Simulation summary

| Formula | Space group | Case | Theory | Effective mass of electrons [m_e] |
|---|---|---|---|---|
| ordered Mg0.5Zn0.5O | No. 156 | biaxial ε_∥ = -1.2%, (0001) plane | AM05 | 0.27 |
| HfGeSiO6 | No. 3 | - | PBE | 0.66 |